Compound; Symmetry; System; Method; Remark; Result
monoclinic silicon(IV) bromide; P2_1/c; biaxially strained by +1% in the (100) plane; r2SCAN+D3(BJ); -; "m_h* (harmonic average over directions) 2.264 m₀; strain energy 0.202 meV/atom; average in-plane normal stress (+ tensile, − compressive) 0.143 GPa"
tetragonal Be12Cr; I4/mmm; -; PBEsol; -; "electronic density of states near the Fermi level (within about 0.4 eV) 0.215 states/eV per atom; degree of spin polarisation around E_F -3.35 %; max. atomic spin moment m_s 1.549 μ_B"
monoclinic ScNi2VO6; P2_1/m; -; PBE+U; -; magnetization M 0.4 Bohr magnetons per atom
tetragonal Pb2CdF6; I4/mmm; -; SevenNet-0 (machine-learned potential); -; formation enthalpy -2.2 eV per atom
Ba2ScGaO4F2; I4/mmm; -; LDA; -; cell volume per atom 13 Å^3/atom
trigonal Sn3GeSi2; P3m1; biaxially strained by +1% in the (10-10) plane, cell otherwise fixed; PBE; doubtful: the gap is so narrow that the bands may be crossed or inverted; computed smallest direct gap 0.056 eV
tetragonal Ba3ZrTi2O9; P4/mmm; -; PBE; -; formation enthalpy -3.1 eV per atom
monoclinic In7N2P3As2; Cm; -; PBEsol; -; "a 13.29 Å; length of lattice vector b 4.021 Å; lattice constant c 11.96 Å; density ρ 5.609 g cm⁻³; nearest-neighbor distance averaged over all atoms 2.389 Å; conventional unit cell angle β 94.94 degrees"
rhombohedral AlTaCSi; R3m; -; MACE-MPA-0 (machine-learned potential); -; lowest zone-centre optic mode frequency (negative when imaginary) 109.3 1/cm
cubic OsRhAl2; Fm-3m; -; r²SCAN; -; "C44 138.0 GPa; VRH Poisson's ratio 0.255; aggregate compressional wave velocity V_P 6.210 km s⁻¹; v_t (polycrystal) 3.562 km s⁻¹; Debye temperature Θ_D from the average sound velocity 497.0 K"
monoclinic HfPtSe2Te2; P2/m; -; rev-vdW-DF2; -; cell volume per atom 25 Å^3/atom
tetragonal Sr2PdCdO4; P4/mmm; -; SevenNet-0 (machine-learned potential); -; formation enthalpy -1.6 eV per atom
tetragonal Mg4SiGe; P4/mmm; -; r²SCAN; -; bulk modulus K 58 GPa
tetragonal TaWO4; P-42_1m; uniaxial strain ∥ [100]: -1.5%; PBEsol; -; "electronic density of states near the Fermi level (within about 0.4 eV) 0.379 states/eV per atom; strain energy 1.334 meV/atom; σ (uniaxial, tension positive) -2.356 GPa"
Ti3Mo3Si5; Cm; -; PET-OMAD-S (machine-learned potential); -; bulk modulus K 160 GPa
HfZrGe2O8; I-4; -1% biaxial strain in the (100) plane; PBE; -; "lattice constant c 10.54 Å; density ρ 7.106 g cm⁻³; nearest-neighbor distance averaged over all atoms 1.858 Å; minimum first-shell distance around Ge 1.799 Å; largest Ge–ligand distance in the first coordination shell 1.804 Å; ε_zz (z normal to the (100) plane) 0.751 %"